According to LDA on r2SCAN+rVV10 geometries, the Ru(0001)/w-AlN(0001)/Ru(0001) junction in short circuit (8 cation planes thick, hcp Ru strained to fit the film, abrupt single-domain model, with 1 N added for each outermost cation at its top interface, polarized away from the top interface) (remark: not checked against measurements; includes any change in the interface's reconstruction) has a formation energy with respect to the stoichiometric interface and N₂ at 0 K, without corrections of 0.25 eV per N added.

At the r2SCAN+rVV10 level, a shorted capacitor of polar (Pca21) Hf0.5Zr0.5O2 (001) between O-ended RuO2(100) electrodes (8 cation planes thick, ordered alloy, rutile RuO2 strained to fit the film, abrupt single-domain model, polarization counted from cubic fluorite, with 1/2 N added for each outermost cation at its top interface, polarized away from the top interface) (remark: not checked against measurements; an energy is sensitive to spin; the reference film became distorted at an interface; includes any change in the interface's reconstruction) shows a formation energy with respect to the stoichiometric interface and N₂ at 0 K, without corrections of 2.26 eV per N added.

According to r2SCAN+rVV10, the Ru/o-ZrO₂/Ru stack in short circuit ((111)-oriented Pca2_1 film, (0001)-oriented metal) (6 cation planes thick, hcp Ru strained to fit the film, abrupt single-domain model, polarization counted from cubic fluorite, with 1/2 N added for each outermost cation at its top interface, polarized toward the top interface) (remark: not checked against measurements; includes any change in the interface's reconstruction) has a formation energy with respect to the stoichiometric interface and N₂ at 0 K, without corrections of -1.17 eV per N added.

According to RPBE on r2SCAN+rVV10 geometries, a shorted capacitor of polar (Pca21) Hf0.5Zr0.5O2 (111) between Pt(111) electrodes (6 cation planes thick, ordered alloy, fcc Pt strained to fit the film, abrupt single-domain model, polarization counted from cubic fluorite, with 1/2 N added for each outermost cation at its top interface, polarized toward the top interface) (remark: not checked against measurements; an electrode reconstructed; an electrode reconstructed in the reference capacitor; includes any change in the interface's reconstruction) has a formation energy with respect to the stoichiometric interface and N₂ at 0 K, without corrections of 1.04 eV per N added.